Relaxed structures from a DFT study of AlH(CH3)F adsorbed on Al/Ru-terminated RuAl(110)

They can include metastable forms and reference structures, such as a clean host or a free molecule. Learned potentials proposed many of the starting structures, and made any amorphous part.

A slab (Al33CFH4Ru32), relaxed in rev-vdW-DF2 with the first 32 atoms held:
71
Lattice="10.3674 0 0 -3.4558 9.7744 0 0 0 25" pbc="T T F"
Ru 0.864 1.222 6
Al 3.456 1.222 6
Ru 6.048 1.222 6
Al 8.639 1.222 6
Al 0 3.665 6
Ru 2.592 3.665 6
Al 5.184 3.665 6
Ru 7.776 3.665 6
Ru -0.864 6.109 6
Al 1.728 6.109 6
Ru 4.32 6.109 6
Al 6.912 6.109 6
Al -1.728 8.553 6
Ru 0.864 8.553 6
Al 3.456 8.553 6
Ru 6.048 8.553 6
Al 0 0 8.116
Ru 2.592 0 8.116
Al 5.184 0 8.116
Ru 7.776 0 8.116
Ru -0.864 2.444 8.116
Al 1.728 2.444 8.116
Ru 4.32 2.444 8.116
Al 6.912 2.444 8.116
Al -1.728 4.887 8.116
Ru 0.864 4.887 8.116
Al 3.456 4.887 8.116
Ru 6.048 4.887 8.116
Ru -2.592 7.331 8.116
Al 0 7.331 8.116
Ru 2.592 7.331 8.116
Al 5.184 7.331 8.116
Al 3.455 1.217 10.191
Ru 6.044 1.23 10.206
Al 8.632 1.206 10.173
Al 0 3.668 10.229
Ru 2.581 3.652 10.25
Al 5.179 3.68 10.206
Ru 7.769 3.664 10.209
Ru -0.865 6.108 10.217
Al 1.732 6.113 10.203
Ru 4.315 6.117 10.215
Al 6.906 6.106 10.205
Ru 6.053 8.549 10.21
Al -1.726 8.552 10.206
Ru 0.87 8.551 10.21
Al 3.461 8.562 10.218
Ru 0.871 1.233 10.25
Ru 7.823 0.049 12.302
Ru 4.333 2.415 12.268
Ru 9.445 2.4 12.293
Al 6.883 2.47 12.349
Al -1.721 4.869 12.322
Ru 6.044 4.911 12.302
Ru 2.606 7.34 12.293
Ru 7.766 7.313 12.289
Al 5.171 7.355 12.348
Al -3.416 9.746 12.341
Ru -0.812 9.762 12.276
Al 1.78 9.76 12.342
Al 3.456 4.874 12.351
Ru 0.872 4.952 12.384
Al -0.007 7.336 12.356
Al 1.74 2.429 12.482
H 1.179 5.174 14.019
F 1.56 2.455 14.433
Al 0.129 3.595 14.364
C -0.731 3.764 16.109
H -1.541 4.508 16.08
H 9.205 2.807 16.437
H 0.001 4.083 16.869

A slab (Al33CFH4Ru32), relaxed in rev-vdW-DF2 with the first 32 atoms held:
71
Lattice="10.3674 0 0 -3.4558 9.7744 0 0 0 25" pbc="T T F"
Ru 0.864 1.222 6
Al 3.456 1.222 6
Ru 6.048 1.222 6
Al 8.639 1.222 6
Al 0 3.665 6
Ru 2.592 3.665 6
Al 5.184 3.665 6
Ru 7.776 3.665 6
Ru -0.864 6.109 6
Al 1.728 6.109 6
Ru 4.32 6.109 6
Al 6.912 6.109 6
Al -1.728 8.553 6
Ru 0.864 8.553 6
Al 3.456 8.553 6
Ru 6.048 8.553 6
Al 0 0 8.116
Ru 2.592 0 8.116
Al 5.184 0 8.116
Ru 7.776 0 8.116
Ru -0.864 2.444 8.116
Al 1.728 2.444 8.116
Ru 4.32 2.444 8.116
Al 6.912 2.444 8.116
Al -1.728 4.887 8.116
Ru 0.864 4.887 8.116
Al 3.456 4.887 8.116
Ru 6.048 4.887 8.116
Ru -2.592 7.331 8.116
Al 0 7.331 8.116
Ru 2.592 7.331 8.116
Al 5.184 7.331 8.116
Ru 0.858 1.219 10.227
Al 3.455 1.234 10.211
Ru 6.062 1.215 10.213
Al 8.636 1.217 10.242
Al -0.003 3.662 10.208
Ru 2.58 3.679 10.213
Al 5.173 3.661 10.198
Ru 7.774 3.659 10.227
Ru -0.848 6.102 10.213
Al 1.742 6.13 10.225
Ru 4.319 6.108 10.201
Al 6.923 6.113 10.211
Al -1.729 8.542 10.198
Al 3.45 8.546 10.243
Ru 0.862 8.552 10.201
Ru 6.036 8.565 10.213
Al 5.114 0.049 12.288
Al 6.914 2.405 12.316
Ru 4.316 2.487 12.297
Ru 0.873 4.901 12.275
Al 3.44 4.937 12.349
Ru 6.036 4.859 12.277
Ru -2.551 7.342 12.297
Al 0.05 7.333 12.349
Al 5.252 7.283 12.288
Ru -0.888 9.755 12.277
Al 6.874 9.764 12.316
Al 1.74 2.438 12.354
Ru -0.83 2.493 12.425
Al 8.629 4.897 12.354
Ru 2.632 7.389 12.401
Ru 4.254 9.683 12.522
H -0.572 2.864 14.034
H 2.786 7.605 14.249
Al 8.678 1.275 14.305
C 3.465 8.573 14.266
H 4.293 8.212 14.891
H 2.844 9.233 14.888
F 8.609 1.182 15.964

A slab (Al33CFH4Ru32), relaxed in rev-vdW-DF2 with the first 32 atoms held:
71
Lattice="10.3674 0 0 -3.4558 9.7744 0 0 0 25" pbc="T T F"
Ru 0.864 1.222 6
Al 3.456 1.222 6
Ru 6.048 1.222 6
Al 8.639 1.222 6
Al 0 3.665 6
Ru 2.592 3.665 6
Al 5.184 3.665 6
Ru 7.776 3.665 6
Ru -0.864 6.109 6
Al 1.728 6.109 6
Ru 4.32 6.109 6
Al 6.912 6.109 6
Al -1.728 8.553 6
Ru 0.864 8.553 6
Al 3.456 8.553 6
Ru 6.048 8.553 6
Al 0 0 8.116
Ru 2.592 0 8.116
Al 5.184 0 8.116
Ru 7.776 0 8.116
Ru -0.864 2.444 8.116
Al 1.728 2.444 8.116
Ru 4.32 2.444 8.116
Al 6.912 2.444 8.116
Al -1.728 4.887 8.116
Ru 0.864 4.887 8.116
Al 3.456 4.887 8.116
Ru 6.048 4.887 8.116
Ru -2.592 7.331 8.116
Al 0 7.331 8.116
Ru 2.592 7.331 8.116
Al 5.184 7.331 8.116
Ru 0.875 1.214 10.204
Al 3.459 1.23 10.206
Ru 6.053 1.219 10.213
Al 8.655 1.242 10.208
Al -0.017 3.643 10.209
Ru 2.575 3.672 10.202
Al 5.171 3.662 10.215
Ru 7.765 3.673 10.207
Ru -0.854 6.096 10.204
Al 1.742 6.13 10.228
Ru 4.318 6.113 10.217
Al 6.918 6.114 10.206
Al -1.728 8.54 10.215
Ru 0.867 8.553 10.217
Ru 6.042 8.556 10.212
Al 3.444 8.539 10.255
Ru 2.603 0.013 12.287
Al 1.708 2.439 12.335
Ru 4.294 2.433 12.304
Al 6.871 2.473 12.325
Ru 0.843 4.856 12.259
Al 3.468 4.87 12.315
Ru 6.056 4.903 12.288
Al 8.641 4.869 12.341
Al -0.019 7.335 12.32
Al 5.175 7.344 12.309
Ru 7.773 7.306 12.303
Al -3.418 9.752 12.327
Al 1.744 9.77 12.309
Ru 7.812 0.047 12.378
Ru 9.488 2.421 12.368
Ru 2.559 7.285 12.493
H 8.43 1.329 13.421
Al 3.501 8.625 14.327
H 1.687 5.999 14.595
C 2.291 6.893 14.799
H 3.126 6.537 15.429
H 1.649 7.542 15.419
F 3.803 9.089 15.901

A slab (Al33CFH4Ru32), relaxed in rev-vdW-DF2 with the first 32 atoms held:
71
Lattice="10.3674 0 0 -3.4558 9.7744 0 0 0 25" pbc="T T F"
Ru 0.864 1.222 6
Al 3.456 1.222 6
Ru 6.048 1.222 6
Al 8.639 1.222 6
Al 0 3.665 6
Ru 2.592 3.665 6
Al 5.184 3.665 6
Ru 7.776 3.665 6
Ru -0.864 6.109 6
Al 1.728 6.109 6
Ru 4.32 6.109 6
Al 6.912 6.109 6
Al -1.728 8.553 6
Ru 0.864 8.553 6
Al 3.456 8.553 6
Ru 6.048 8.553 6
Al 0 0 8.116
Ru 2.592 0 8.116
Al 5.184 0 8.116
Ru 7.776 0 8.116
Ru -0.864 2.444 8.116
Al 1.728 2.444 8.116
Ru 4.32 2.444 8.116
Al 6.912 2.444 8.116
Al -1.728 4.887 8.116
Ru 0.864 4.887 8.116
Al 3.456 4.887 8.116
Ru 6.048 4.887 8.116
Ru -2.592 7.331 8.116
Al 0 7.331 8.116
Ru 2.592 7.331 8.116
Al 5.184 7.331 8.116
Ru 0.86 1.23 10.206
Al 3.448 1.205 10.173
Al 8.638 1.216 10.191
Al -0.004 3.68 10.206
Ru 2.586 3.664 10.209
Al 5.184 3.668 10.229
Ru 7.765 3.652 10.25
Ru -0.869 6.117 10.215
Al 1.722 6.105 10.205
Ru 4.318 6.109 10.217
Al 6.915 6.112 10.203
Ru 0.87 8.549 10.209
Al -1.723 8.563 10.218
Al 3.458 8.553 10.206
Ru 6.054 8.551 10.21
Ru 6.054 1.233 10.251
Ru 2.638 0.049 12.303
Ru -0.852 2.416 12.267
Ru 4.261 2.4 12.292
Al 1.699 2.47 12.349
Ru 0.859 4.911 12.303
Al 3.462 4.869 12.322
Ru -2.578 7.34 12.293
Ru 2.581 7.313 12.289
Al -0.013 7.355 12.347
Al 1.767 9.746 12.341
Al -3.405 9.761 12.343
Ru 4.371 9.762 12.276
Al 8.638 4.875 12.351
Ru 6.055 4.952 12.385
Al 5.176 7.336 12.356
Al 6.923 2.429 12.483
H 6.359 5.177 14.02
F 6.741 2.454 14.434
Al 5.311 3.595 14.363
C 4.443 3.762 16.105
H 3.661 4.537 16.083
H 3.971 2.815 16.409
H 5.178 4.037 16.878

A slab (Al33CFH4Ru32), relaxed in rev-vdW-DF2 with the first 32 atoms held:
71
Lattice="10.3674 0 0 -3.4558 9.7744 0 0 0 25" pbc="T T F"
Ru 0.864 1.222 6
Al 3.456 1.222 6
Ru 6.048 1.222 6
Al 8.639 1.222 6
Al 0 3.665 6
Ru 2.592 3.665 6
Al 5.184 3.665 6
Ru 7.776 3.665 6
Ru -0.864 6.109 6
Al 1.728 6.109 6
Ru 4.32 6.109 6
Al 6.912 6.109 6
Al -1.728 8.553 6
Ru 0.864 8.553 6
Al 3.456 8.553 6
Ru 6.048 8.553 6
Al 0 0 8.116
Ru 2.592 0 8.116
Al 5.184 0 8.116
Ru 7.776 0 8.116
Ru -0.864 2.444 8.116
Al 1.728 2.444 8.116
Ru 4.32 2.444 8.116
Al 6.912 2.444 8.116
Al -1.728 4.887 8.116
Ru 0.864 4.887 8.116
Al 3.456 4.887 8.116
Ru 6.048 4.887 8.116
Ru -2.592 7.331 8.116
Al 0 7.331 8.116
Ru 2.592 7.331 8.116
Al 5.184 7.331 8.116
Ru 0.866 1.219 10.208
Al 3.462 1.234 10.225
Ru 6.045 1.224 10.209
Al 8.639 1.217 10.201
Al 0.004 3.67 10.212
Ru 2.595 3.654 10.208
Ru 7.777 3.665 10.208
Ru -0.867 6.112 10.215
Al 1.727 6.106 10.209
Ru 4.329 6.111 10.216
Al 6.908 6.106 10.218
Ru 6.052 8.549 10.207
Al -1.728 8.551 10.213
Ru 0.861 8.554 10.211
Al 3.458 8.554 10.212
Al 5.177 3.66 10.258
Ru 2.599 -0.001 12.289
Al 5.196 0.009 12.332
Ru 7.787 0.016 12.294
Ru 9.504 2.417 12.285
Al 1.713 2.451 12.335
Al 6.901 2.467 12.305
Ru 0.849 4.897 12.304
Al 3.44 4.904 12.278
Al 8.633 4.862 12.349
Ru -2.579 7.33 12.298
Ru 2.574 7.348 12.294
Al 5.18 7.341 12.344
Al -3.441 9.753 12.335
Ru 4.271 2.44 12.382
Ru 6.063 4.923 12.44
Al -0.005 7.334 12.35
H 6.642 4.969 14.023
Al 5.001 4.094 14.525
F 5.001 2.371 14.739
H 4.194 6.079 15.94
C 4.243 4.99 16.088
H 3.224 4.624 16.291
H 4.847 4.794 16.988
